Computed values

Formula  Symmetry  Functional  F_vib(50 K) [meV atom⁻¹]  F_vib(100 K) [meV atom⁻¹]  F_vib(200 K) [meV atom⁻¹]  F_vib(298 K) [meV atom⁻¹]  F_vib(600 K) [meV atom⁻¹]  F_vib(1000 K) [meV atom⁻¹]
CuBSe2  #12  r2SCAN  48  44  26  -1  -123  -342
In2Se5  #9  r²SCAN+rVV10  23  16  -11  -50  -211  -484
leiteite zinc metaarsenite  -  r²SCAN+rVV10  64  62  50  31  -65  -247
lead-tin yellow type I  #135  r2SCAN  52  48  33  9  -104  -310
manganese carbodiimide  #166  r2SCAN  100  99  90  75  -4  -159
Zn2Sn2Sb3As  C2  r²SCAN+rVV10  24  18  -7  -43  -198  -463
AlSeO4F  #15  r2SCAN  82  81  74  61  -14  -165
Y5Ge2O12  #12  r2SCAN  63  62  54  38  -47  -216
BaSb2B2O7  R32  r2SCAN  83  81  70  53  -31  -196
Ni2LiP3O10  #11  r²SCAN+U  93  93  86  74  4  -139
nickel hexacyanoplatinate  #225  r2SCAN  112  110  101  86  6  -150
MgCaF4  #15  r2SCAN  53  52  43  25  -69  -251
MoTiZrO6  #7  r²SCAN+U  68  67  59  45  -36  -199
SbOF3  #2  r²SCAN+rVV10  63  60  48  28  -69  -254
AlTiO3  P1  r²SCAN+U  80  80  75  65  0.0  -141
Si2Te  #63  r²SCAN+rVV10  45  41  24  -2  -122  -339